Simulation summary

r2SCAN+SOC run on tetragonal HfZrTa₂Si₂(100) surface in I4mm, film thickness 7.6 Å finished: calculated bandgap energy = 0.00 eV